Simulation summary

crystal  symmetry  case  theory  remark  result  observed
Hf4BP3  Pm-3m, No. 221  -  HSE06  -  DOS near EF (about ±0.2 eV) 0.257 states/eV per atom  -
AgGaSe2  P42/m, No. 84  -  r2SCAN  -  bulk modulus B 9 GPa  AgGaSe2 (chalcopyrite, I-42d): bulk modulus = 65 GPa
W5CoRu5Pt  Imm2, No. 44  -  PBEsol  -  DOS near EF (about ±0.4 eV) 0.858 states/eV per atom  -
Kr  P63/mmc, No. 194  -  r2SCAN+D4  -  average volume per atom 47.0 Å3/atom  -
Cr3Ir4  I4/mmm  -  PBEsol  -  DOS near EF (about ±0.2 eV) 0.941 states/eV per atom  -
Ni3Ag6Sn2Bi  P3m1, No. 156  -  PBEsol  -  DOS near EF (about ±0.4 eV) 0.424 states/eV per atom  -
Cr3Ga  Pm-3n, No. 223  -  PBEsol+DMFT  -  maximum dynamically screened moment of a d shell in the paramagnetic state 0.194 μB; largest instantaneous d-shell moment m_inst 1.987 μB; effective mass enhancement 1.294  -
Y5HfN6  C2/m, No. 12  -  r2SCAN+D3(BJ)-ATM+SOC  doubtful: it includes the strain energy of another functional's geometry  ΔEf -2.05 eV per atom  -
InGa3Al2As2Sb4  P1, No. 1  uniaxial [010] strain of +2%  MACE-MPA-0 (machine-learned potential)  -  average volume per atom 28.9 Å3/atom  -
ordered AlZrTe0.5Se0.5  P4mm, No. 99  -  PBEsol  doubtful: the cell is unstable against strain in DFT  single-crystal elastic constant C11 55.01 GPa; single-crystal elastic constant C12 99.51 GPa; single-crystal elastic constant C13 65.33 GPa; single-crystal elastic constant C33 164.0 GPa; single-crystal elastic constant C44 20.43 GPa  -
Mn2P2O7  P21/c, No. 14  -  r2SCAN  -  directional harmonic mean hole mass ⟨1/mh*⟩⁻¹ 1.645 m_e; maximum local spin moment 4.588 μB  -
Al2B6N5P3  P3m1  +2% uniaxial strain along [1-100], other dimensions held  GFN1-xTB (tight binding)  -  energy difference ΔE with respect to the unstrained lattice 3.780 meV per atom; uniaxial stress (+ tensile, − compressive) 6.154 GPa  -
LiScPb2O6  P-31m, No. 162  -  PBEsol  -  average volume per atom 12.6 Å3/atom  -
RuCu3Ni5  I-4m2, No. 119  -  PBEsol  -  ΔEf 0.68 eV per atom  -
MoPt3S8  C2/m, No. 12  -  r2SCAN+rVV10  not the ground state  ΔEf -0.52 eV per atom  -
YZn2Ga2  I4/mmm  -  AM05  -  DOS near EF (about ±0.2 eV) 0.238 states/eV per atom  -